- gold(I) bromide (AuBr), S_Br in a sheet, site fraction 1/18: LDA E_vac − EF 5.09 eV